DFT results

## WNi6Zn intermetallic (space group P4/mmm, No. 123), ε_biax = +2% in the (001) plane
r²SCAN+rVV10 results
density of states within about 0.2 eV of the Fermi energy: 0.283 states/eV per atom
total energy per atom referenced to zero strain: 7.990 meV/atom
mean biaxial stress (tension positive): 5.383 GPa

## Ag2ZnSiS2Se2 (space group C2, No. 5)
PBEsol results
formation energy per atom: -0.4 eV/atom

## cadmium mercury zinc selenide (CdHgZn4Se6) (space group P3m1, No. 156)
Stillinger-Weber (force field) results
V/N: 24 Å^3/atom

## indium aluminum phosphide (InAl2P3) (space group P3m1, No. 156), under an applied pressure of 2 GPa
PET-OMAD-S (machine-learned potential) results
lattice thermal conductivity at 300 K, averaged over x, y and z: 28.65 W/m-K
κ_L (⊥ c, 300 K): 34.18 W/m-K
κ_L,c(300 K): 17.59 W/m-K
lattice thermal conductivity (κ_xx + κ_yy + κ_zz)/3 at 300 K with one isotope per element: 28.70 W/m-K

## SrAgCuZn (space group R3m)
optB88-vdW results
formation energy per atom: -0.2 eV/atom

## Ga2PSb (space group R3m, No. 160), ε_biax = -2.4% in the (0001) plane
r2SCAN results
V/N: 24 Å^3/atom

## iron germanide (Fe9Ge) (space group C2/m, No. 12), under an applied pressure of 5 GPa
LDA results
magnetic moment per atom: 2.0 μB/atom

## magnesium cadmium zinc selenide (MgCd3Zn2Se6) (space group P3m1, No. 156), ε_biax = +0.8% in the (11-20) plane
PBEsol results
minimum optical phonon frequency ω_min at the Γ point (imaginary modes negative): 22.45 cm⁻¹

## Pd5In intermetallic (space group P2/m, No. 10)
HSEsol results
density of states within about 0.4 eV of the Fermi energy: 0.545 states/eV per atom

## YAgSeS (space group P3m1, No. 156), ε_biax = -1% in the (0001) plane
PBEsol results
remark: without LO-TO splitting
highest optical phonon frequency at Γ: 330 cm⁻¹

## HgCd5S4Te2 (space group R3, No. 146)
v2-sregTM results
CBM effective mass: 0.09 m0

## GaAl3 intermetallic (space group C2/m, No. 12)
HSE12s+SOC results
theoretical band gap: 0.0 eV

## Fe3InAl2 intermetallic (space group P4/mmm, No. 123)
LDA results
remark: doubtful: it relaxed to a cell whose proportions differ from the given one's by over 8%
V/N: 12 Å^3/atom

## Y2AsSe (space group Pmmn, No. 59)
PBEsol results
incompressibility: 84 GPa

## 1T-titanium ditelluride (space group P-3m1, No. 164)
r²SCAN+rVV10+SOC results
density of states within about 0.2 eV of the Fermi energy: 0.444 states/eV per atom
mean Fermi velocity ⟨v_F⟩: 3.822 10⁵ m/s

## K2NaBi intermetallic (space group F-43m, No. 216)
r2SCAN results
reciprocal of the direction-averaged inverse hole effective mass: 0.244 m0